Compound	Symmetry	Method	Remark	Energy of mixing from CdIn2Te4 and CdAl2Te4 in the I-4 structure [meV/atom]
CdAlInTe4	I-4, no. 82	r²SCAN	doubtful: it includes the strain energy of another functional's geometry	-1.605